Simulation summary

Sr3CdIn2 (space group P4/mmm, #123) | PET-OMat-S (machine-learned potential) | G_VRH: 14.22 GPa | Hill Young's modulus E_H: 36.30 GPa | C11: 35.68 GPa | C12: 21.51 GPa | C13: 23.44 GPa | C33: 35.33 GPa